{"formula": "BaAg2GeSe4", "sg": "I-42m", "xc": "DFT (PBEsol)", "density of states within about 0.4 eV of the Fermi level [states/eV per atom]": 0.035}